Computed values

[CHGNet 0.3.0 (machine-learned potential)] Nb (Im-3m): longitudinal speed of sound in a polycrystal = 4.161 km/s, transverse speed of sound in a polycrystal = 1.073 km/s, elastic Debye temperature = 137.9 K; vs experiment: longitudinal speed of sound 5.033 km/s (bcc, polycrystal, textured, <110> along BD), transverse speed of sound 2092 m/s (293 K), Debye temperature 265 K (bcc)
[LDA (VWN)] CoMnO3 (R-3), +1.6% biaxial strain in the (0001) plane (remark: not the ground state): density of states within about 0.2 eV of the Fermi level = 1.061 states/eV per atom, spin polarisation near the Fermi level = -41.19 %, largest spin moment on one atom = 2.506 μB
[PBEsol] orthorhombic Co3 Ga2 Mn3 N2 (Pmmm, No. 47): formation energy = -0.3 eV per atom
[r2SCAN] tetragonal C4 N2 Ta3 Ti3 (P4mm, No. 99), sheared by +3.6% between the [110] and [001] axes: calculated band gap = 0.0 eV